Computed values

Q: What does optB88-vdW//r2SCAN+rVV10 give for the reaction [C5H7O2]* + Zr(NMe2)4 → NMe2* + [C5H7O2]Zr(NMe2)3* (Zr(NMe2)4 = tetrakis(dimethylamido)zirconium) at a full inhibitor layer of acetylacetone (enol) (bound by Hacac → C5H7O2* + ½ H2; 3.4 per nm²), less one molecule per cell, on bare TiN(100) (1.78 nm² cell) (remark: not checked against measurements; other bonds change too)?
A: The reaction energy from the separated reactants to the adsorbed products is -0.39 eV.

Task: estimate the rev-vdW-DF2 result for the reaction BCl* → B* + Cl* on Mo(111) (remark: not checked against measurements).
Answer: reaction energy relative to isolated adsorbed species, without coadsorbate interactions -0.76 eV

Q: What does HSE06-D3(BJ)//r2SCAN+rVV10 give for the reaction O-H* + O-Hf(NEt2)3* → (O)2Hf(NEt2)2* + HNEt2 (later ligand exchange; following O-H* + Hf(NEt2)4 → O-Hf(NEt2)3* + HNEt2; the grafted Hf is bonded to one O of the surface) on amorphous SiO2 surface bearing 4.1 OH groups per nm² (lateral cell area of 1.45 nm²) (remark: not checked against measurements; may be largely strain; one patch of a glass that a learned potential made)?
A: The energy of reaction to the separated products is -0.02 eV, the reaction energy to the adsorbed products, before desorption is -0.57 eV and the desorption energy of the gaseous product is 0.55 eV.

Q: What does RPBE//rev-vdW-DF2 give for the conversion of adsorbed CH3C(CH)C(CH2)CH3 and adsorbed oxygen into adsorbed CH3C(C)C(CH2)CH3 and adsorbed OH on Ru(0001) (remark: not checked against measurements)?
A: The reaction energy relative to isolated adsorbed species, without coadsorbate interactions is 0.34 eV.

Q: What does optB88-vdW//r2SCAN+rVV10 give for the reaction MoCp2H2 → MoH(C5H5)2* + H* (MoCp2H2 = bis(cyclopentadienyl)dihydridomolybdenum) at a full inhibitor layer of acetylacetone (enol) (bound by Hacac → C5H7O2* + ½ H2; 2.7 per nm²), less one molecule per cell, on bare W(110) surface (slab cell with a surface area of 1.48 nm²) (remark: not checked against measurements)?
A: The reaction energy from the separated reactants to the adsorbed products is -2.34 eV.

Task: estimate the RPBE//rev-vdW-DF2 result for BHF* dissociation to BH* + F* at the (111) surface of iridium (remark: not checked against measurements).
Answer: reaction energy relative to isolated adsorbed species, without coadsorbate interactions 0.56 eV

Q: What does optB88-vdW//rev-vdW-DF2 give for the elementary step SiO* → O* + Si* on the Si-terminated TaSi2(10-12) slab (remark: not checked against measurements; the surface itself rearranges)?
A: The reaction energy relative to isolated adsorbed species, without coadsorbate interactions is -0.56 eV.

Q: What does rev-vdW-DF2 give for Al(CH3)2F* dissociation to Al(CH3)2* + F* on the IrAl(110) surface exposing both Al and Ir (remark: this method puts whole depositions too far uphill)?
A: The reaction energy relative to isolated adsorbed species, without coadsorbate interactions is 1.03 eV.

Task: estimate the rev-vdW-DF2 result for the elementary step SiHN(C(CH3)(NCH3))(CH3)* → SiH* + Me-amd* on the (111) surface of copper (Me-amd: N,N'-dimethylacetamidinate) (remark: not checked against measurements).
Answer: reaction energy relative to isolated adsorbed species, without coadsorbate interactions 0.33 eV

Task: estimate the RPBE//rev-vdW-DF2 result for the reaction TiCp2* → Ti(cyclo[CCHCHCHCH])(Cp)* + H* on Al-terminated Al3Ti(110) (remark: this method puts whole depositions too far uphill; a bond is so stretched that an adsorbate may be little more than its pieces).
Answer: reaction energy relative to isolated adsorbed species, without coadsorbate interactions -0.23 eV

Q: What does optB88-vdW//rev-vdW-DF2 give for dissociation of adsorbed SiFI3 into adsorbed SiFI2 and an adsorbed I atom on Ni-terminated δ-Ni2Si(100) (axes b < a < c) (remark: not checked against measurements)?
A: The reaction energy relative to isolated adsorbed species, without coadsorbate interactions is -1.94 eV.

Q: What does optB88-vdW//rev-vdW-DF2 give for the reaction Si2H6* → 2 SiH3* on Rh(111) precovered with 6.0 Cl per nm² (1.01 nm² cell) (remark: not checked against measurements; it may split as it lands; a bond is so stretched that an adsorbate may be little more than its pieces; an adsorbed state may be short-lived)?
A: The reaction energy relative to isolated adsorbed species, without coadsorbate interactions is -2.84 eV.

Task: estimate the optB88-vdW//rev-vdW-DF2 result for the reaction CH3CHCHCH(a) → CH3CCHCH(a) + H(a) on PtSi(011), Si termination, b < a < c axis convention (remark: not checked against measurements).
Answer: reaction energy relative to isolated adsorbed species, without coadsorbate interactions 0.16 eV

Q: What does optB88-vdW//rev-vdW-DF2 give for the reaction cyclo[C(CH2CH3)(SiCl2)CHCHCHCH]* → (EtCp)* + SiCl2* on Ni/Si-terminated NiSi(111) (remark: not checked against measurements)?
A: The reaction energy relative to isolated adsorbed species, without coadsorbate interactions is -0.57 eV.

Q: What does r2SCAN+rVV10//rev-vdW-DF2 give for decomposition of adsorbed CoH(PF3)3 to adsorbed CoH(PF3)2 and adsorbed PF3 on Co/Si-terminated CoSi(100) (remark: this method puts whole depositions too far uphill; the energy of spin polarization is rev-vdW-DF2's; the slab's lower magnetic state isn't used)?
A: The reaction energy relative to isolated adsorbed species, without coadsorbate interactions is -1.42 eV.

Q: What does r2SCAN+rVV10//rev-vdW-DF2 give for the reaction Al(N(CH3)2)Cl2* → AlCl2* + N(CH3)2* on Al/Rh-terminated RhAl(110) (remark: this method puts whole depositions too far uphill)?
A: The reaction energy relative to isolated adsorbed species, without coadsorbate interactions is 0.44 eV.

Task: estimate the r2SCAN+rVV10 result for the reaction Si-O + H2 → Si-H + H-O of one molecule with one Si-O bond in organosilicate glass (SiCOH) with one methyl group to each Si (modelled as Si22C22O33H66) (at one 1.63 Å bond picked as typical, with the attacked Si bonded to 3 O and 1 C, and the leaving O to 2 Si at an angle of 133° to the bond) (remark: this method missed its lab check on reaction energies; the glass is a bond-switching model).
Answer: overall reaction energy from the free gas molecule and guest-free glass to the product (negative if downhill) 1.21 eV

Q: What does optB88-vdW//r2SCAN+rVV10 give for the reaction HfCl4 → HfCl3* + Cl* at a full inhibitor layer of bis(dimethylamino)dimethylsilane (bound by SiMe2(NMe2)2 + H* → SiC4H12N* + C2H7N; 1.9 per nm²) on disordered RuO2 layer on Ru(0001), with 3.8 OH per nm² (a model of ruthenium's native oxide) (1.57 nm² cell) (remark: not checked against measurements; its electronic state is in doubt; one patch of a glass that a learned potential made)?
A: The reaction energy from the separated reactants to the adsorbed products is -1.63 eV.

Q: What does HSE06-D3(BJ)//r2SCAN+rVV10 give for the reaction O-H* + HfCp2Me2 → O-Hf(C5H5)Me2* + CpH (HfCp2Me2 = bis(cyclopentadienyl)dimethylhafnium) on a-HfO2 with an OH site density of 6.7 sites/nm² (slab cell with a surface area of 1.19 nm²) (remark: not checked against measurements; one patch of a glass that a learned potential made)?
A: The reaction energy from the separated reactants to the adsorbed products is -1.20 eV, the reaction energy from the separated reactants to the separated products is -0.62 eV and the desorption energy of the gaseous by-product is 0.58 eV.

Task: estimate the rev-vdW-DF2 result for decomposition of adsorbed Sc(C2H4)Cl2 to adsorbed ScCl2 and adsorbed C2H4 on Al/Sc-terminated Al3Sc(111) (remark: this method puts whole depositions too far uphill).
Answer: reaction energy relative to isolated adsorbed species, without coadsorbate interactions -0.10 eV

Task: estimate the r2SCAN+rVV10 result for the reaction Ge2H6(g) → GeH3* + GeH3* (dissociative adsorption; GeH3 goes to the Si atom and GeH3 to the Sb atom) at the two atoms of one dimer (bare Si and bare Sb) on otherwise H-covered Si(001)-2×1 (2.36 nm² cell) (remark: not checked against measurements; other bonds change too; the surface rearranged as it relaxed).
Answer: E(product) − E(separated reactants) -0.45 eV

Q: What does HSE06-D3(BJ)//r2SCAN+rVV10 with a ωB97M-V cluster correction give for the reaction C (second layer) + Ge (top layer) → C (top layer) + Ge (second layer) (direct exchange between the top two layers; the two bonded atoms swap places directly, with no adatom or vacancy to help) on H-passivated Ge(001)-(2×1) (lateral cell area of 2.56 nm²) (remark: not checked against measurements)?
A: The E_rxn is -0.90 eV.

Q: What does rev-vdW-DF2 give for the reaction AlH2(EtCp)* → AlH2* + (EtCp)* on Al/Co-terminated CoAl(110) (remark: this method puts whole depositions too far uphill)?
A: The reaction energy relative to isolated adsorbed species, without coadsorbate interactions is 0.14 eV.

Task: estimate the r2SCAN+rVV10 result for the reaction Ge2H5* → GeH2* + GeH3* (decomposition of an adsorbed fragment; the group's GeH3 moves to a surface Si atom that is two bonds from its site, and its Ge atom bonds to a surface Si atom that is three or more bonds from its site) at the two atoms of one dimer (Si-Ge2H5 and Si-H) on otherwise uncovered silicon (001) surface with 2×1 periodicity (lateral cell area of 2.36 nm²) (remark: not checked against measurements; other bonds change too; the surface rearranged as it relaxed).
Answer: E_rxn -0.34 eV